First-principles data

diamond cubic silicon, Ir at an interstitial site (Ir_i), charge 0, spin 1/2, about Cs symmetry, nucleus: Si with 4 Si at 2.35 to 2.36 Å, 8.12 Å from the atom with the most spin, mean of 2 alike; r²SCAN on HSE06 geometries (remark: the isotropic part lacks core polarization); ²⁹Si isotropic hyperfine coupling constant: -14.1 MHz; anisotropic part b of the silicon-29 hyperfine interaction (where A∥ = a + 2b): -1.58 MHz